First-principles data

Task: estimate the r2SCAN result for Ba2YPaO6 (P21/c) (species: CO2).
Answer: negative of the reaction energy for CO2 uptake 2.20 eV per molecule and first-step gravimetric CO2 capacity 12.7 %